{"formula": "rock-salt InN", "sg": "Fm-3m", "xc": "GFN1-xTB (tight binding)", "Debye characteristic temperature from elastic data [K]": 422.8, "experiment": "InN (P63mc): Debye temperature 660 K (298 K)"}
{"formula": "Ag4PdNiSn2", "sg": "Pm", "case": "-1% biaxial strain in the (001) plane", "xc": "revTPSS", "DOS within ~0.2 eV of E_F [states/eV per atom]": 0.402}
{"formula": "Au2PTe3I2", "sg": "Pm", "case": "-1% biaxial strain in the (001) plane", "xc": "DFT-PBE", "lattice parameter a [angstrom]": 4.537, "lattice parameter b [angstrom]": 4.027, "lattice parameter c [angstrom]": 13.31, "density [g/cm^3]": 7.251, "mean nearest-neighbor separation [angstrom]": 2.814, "distance from tellurium to the closest atom in its first coordination shell [angstrom]": 2.525}
{"formula": "Pr₂Ni₇P₄", "sg": "Pmn2₁, #31", "xc": "DFT-PBE", "formation enthalpy [eV per atom]": -0.84}
{"formula": "In5GaPAs5", "sg": "P3m1", "xc": "MACE-MPA-0 (machine-learned potential)", "formation enthalpy [eV per atom]": -0.24}
{"formula": "BiNbTe₄", "sg": "P2₁/m, #11", "case": "at a pressure of 3 GPa", "xc": "PBE+D3(BJ)", "DOS within ~0.4 eV of E_F [states/eV per atom]": 0.566}
{"formula": "Na2TaNbO6", "sg": "P4/m", "xc": "MACE-MPA-0 (machine-learned potential)", "atomic volume [Å^3/atom]": 12.4}
{"formula": "InGa₃N₃As", "sg": "Cm, #8", "xc": "DFT (LDA)", "formation enthalpy [eV per atom]": -0.27}